ordered W0.5Mo0.5SeS (P-6m2), superlattice period 2 + 2 / DFT-PBE (remark: doubtful: it includes the strain energy of another functional's geometry) / E_form: -0.73 eV atom⁻¹
niobium tungsten chromium arsenide (NbW2CrAs2) (P4mm) / PET-OMat-S (machine-learned potential) / E_form: -0.03 eV atom⁻¹
ordered Ba0.5Sr0.5Zr0.5Ti0.5O3 (Pm), superlattice period 1 + 1 / MACE-MPA-0 (machine-learned potential) / E_form: -3.30 eV atom⁻¹
Mn2FeCoPt2Ni2 (P4mm), 1 + 1 superlattice / DFT-PBE (remark: doubtful: it includes the strain energy of another functional's geometry) / E_form: -0.06 eV atom⁻¹
Fe2CoAu intermetallic (Pmmm) / PET-OMat-S (machine-learned potential) / E_form: 0.08 eV atom⁻¹
ordered Hf0.5Zr0.5CrCN (P3m1), superlattice period 2 + 2 / DFT-PBEsol / E_form: -0.44 eV atom⁻¹
Bi2SeTe2, nanosheet / PBE+D3(BJ) / E_form: -0.18 eV atom⁻¹
Mg3SSe2 (I-4m2) / PET-OMat-S (machine-learned potential) / E_form: -1.30 eV atom⁻¹
lead zirconium ruthenium oxide (Pb2ZrRuO6) (R3m) / DFT-PBEsol (remark: doubtful: it includes the strain energy of another functional's geometry) / E_form: -1.78 eV atom⁻¹
tungsten digermanide (I4/mmm) / DFT-PBE / E_form: 0.06 eV atom⁻¹
potassium tin phosphide (KSnP) (P63mc) / PET-OMAD-S (machine-learned potential) / E_form: -0.37 eV atom⁻¹
ordered Cd0.25Hg0.25Zn0.5Se0.5Te0.5 (Pc), superlattice period 2 + 2 / DFT-PBEsol / E_form: -0.41 eV atom⁻¹